formula & case & theory & remark & result \\
\hline
amorphous HfO2 with 6.7 OH per nm² & HfCl4 adsorbed on a full inhibitor layer of phenylphosphonic acid (bound by PhPO3H2 + OH* → PC6H5O3* + H* + H2O; 3.3 per nm²), less one molecule per cell,, 1.19 nm² cell & transition-state theory on r²SCAN+rVV10 & not checked against measurements; one patch of a glass that a learned potential made; with estimated vibrations & Arrhenius activation energy of molecular desorption at 250 °C 1.49 eV; log10 of the pre-exponential factor for molecular desorption in s⁻¹ at 250 °C 17.7; lg(k$_{des}$/s⁻¹), molecular desorption, T = 150 °C 0.0; lg(k$_{des}$/s⁻¹), molecular desorption, T = 250 °C 3.4; lg(k$_{des}$/s⁻¹), molecular desorption, T = 350 °C 5.7 \\
bare Ru(0001) & tris(acetylacetonato)rhodium adsorbed, 1.57 nm² cell & transition-state theory on rev-vdW-DF2//r²SCAN+rVV10 & this method missed its lab check on desorption; crowded by its periodic images; the adsorbed molecule has a nearly broken bond & Arrhenius activation energy of molecular desorption at 250 °C 3.66 eV; lg(k$_{des}$/s⁻¹), molecular desorption, T = 150 °C -21.1; lg(k$_{des}$/s⁻¹), molecular desorption, T = 250 °C -12.7; lg(k$_{des}$/s⁻¹), molecular desorption, T = 350 °C -7.1; lg(k$_{des}$/s⁻¹), molecular desorption, T = 450 °C -3.0 \\